Computed values

DFT-r2SCAN gives tetragonal Ga2ZnTi9 in No. 123 a mean Bader effective charge QB of Ti of 0.55 e, a mean Bader effective charge QB of Zn of -1.58 e and a mean Bader effective charge QB of Ga of -1.71 e.

DFT-HSE06 gives NdPmO2Se in P3m1 (remark: 4f levels left out) a calculated bandgap of 3.13 eV.

r2SCAN+rVV10 gives Bi3InS6 in P21/m a calculated minimum vertical band gap in the presence of SOC of 0.71 eV.

DFT-r2SCAN predicts that orthorhombic Sn4Ag4Y2La in No. 71 has a volume per atom of 23.9 A^3/atom.

r2SCAN+U gives rhombohedral SnMnLi2Cl6 in No. 146 a zz component of the Mn electric-field-gradient tensor in its principal axis system of 0.193 ×10²¹ V/m², an EFG asymmetry (Mn) of 0.00, a modulus of the manganese nuclear quadrupole coupling e²Qq/h of 1.54 MHz, a highest pure quadrupole resonance frequency of manganese of 0.463 MHz, a zz component of the Sn electric-field-gradient tensor in its principal axis system of 1.42 ×10²¹ V/m² and an EFG asymmetry (Sn) of 0.02.

DFT-r2SCAN predicts that cubic RhAsSe in No. 198 has a number of electrons in occupied 4p states per Se atom of 4.2 and a centroid of the occupied Se 4p PDOS (E_VBM = 0) of -3.75 eV.

r2SCAN+U+rVV10 gives trigonal NpCuTlBr6 in No. 163 a number of electrons in occupied 6s states per Tl atom of 2.0, a centroid of the occupied Tl 6s PDOS (E_VBM = 0) of -4.08 eV, a number of electrons in occupied 6p states per Tl atom of 0.8, a number of electrons in occupied 3d states per Cu atom of 9.9, a centroid of the occupied Cu 3d PDOS (E_VBM = 0) of -1.38 eV and a number of electrons in occupied 6d states per Np atom of 2.1.

r2SCAN+rVV10 predicts that monoclinic Cs3GeTe3 in No. 15 has a valence-band hole effective mass at an angle of 23° to the reciprocal axis c* of 1.7 m_0, a hole mass along an axis tilted 6° from [10−1] of 7.2 m_0 and a hole mass along the b-axis of 16 m_0.